Li2Zn6FeGaO8(CO3)2 (Pc) by r2SCAN+U => density 4.48 g/cm³, energy above competing phases 43 meV/atom
AgGa4SnSb3 (P-43m) by r2SCAN+rVV10 => density 6.01 g/cm³, energy above competing phases 114 meV/atom, cohesive energy 3.04 eV/atom, states at Fermi level 0.10 per eV per atom
Cs5CI4 (P-1) by DFT (r2SCAN) => density 4.08 g/cm³, cohesive energy 2.98 eV/atom
HfTa2Se4 (Pnnm) by r2SCAN+rVV10 => density 10.12 g/cm³, energy above competing phases 133 meV/atom, cohesive energy 5.84 eV/atom, states at Fermi level 0.24 per eV per atom
IrAsO5 (P-1) by r2SCAN+rVV10 => density 8.30 g/cm³, energy above competing phases 148 meV/atom, cohesive energy 4.47 eV/atom, states at Fermi level 0.17 per eV per atom
HoCoFeCl7 (P-1) by r2SCAN+U+rVV10 => density 3.48 g/cm³, energy above competing phases 13 meV/atom
Ni2IrO5 (P-1) by r2SCAN+U => density 8.26 g/cm³, energy above competing phases 47 meV/atom, states at Fermi level 0.33 per eV per atom
Ag3RuCl6 (R-3m) by r2SCAN+rVV10 => density 4.26 g/cm³, energy above competing phases 96 meV/atom, cohesive energy 3.04 eV/atom
Fe2AgGe (I4/mmm) by DFT (r2SCAN) => density 8.18 g/cm³, energy above competing phases 204 meV/atom, cohesive energy 3.87 eV/atom, states at Fermi level 0.28 per eV per atom
Nb2MnFe3 (P63/mmc) by DFT (r2SCAN) => density 8.22 g/cm³, energy above competing phases 36 meV/atom, cohesive energy 5.05 eV/atom, states at Fermi level 0.76 per eV per atom
AlMo4N5 (P3m1) by DFT (r2SCAN) => density 8.25 g/cm³, energy above competing phases 89 meV/atom, cohesive energy 5.68 eV/atom, states at Fermi level 0.36 per eV per atom
CrRuTe3 (P21/m) by r2SCAN+rVV10 => density 7.65 g/cm³, energy above competing phases 83 meV/atom, cohesive energy 3.93 eV/atom, states at Fermi level 0.31 per eV per atom
ZrVSbO7 (Cc) by r2SCAN+rVV10 => density 4.64 g/cm³, energy above competing phases 35 meV/atom, cohesive energy 5.88 eV/atom
Sc6Ge (C2/c) by DFT (r2SCAN) => density 3.54 g/cm³, energy above competing phases 65 meV/atom, cohesive energy 4.29 eV/atom, states at Fermi level 0.78 per eV per atom
Au2RuO6 (P42/mnm) by DFT (r2SCAN) => density 9.51 g/cm³, energy above competing phases 181 meV/atom, cohesive energy 3.65 eV/atom, states at Fermi level 0.41 per eV per atom
Fe4Pt (R-3m) by DFT (r2SCAN) => density 10.91 g/cm³, energy above competing phases 8 meV/atom, cohesive energy 5.04 eV/atom, states at Fermi level 0.49 per eV per atom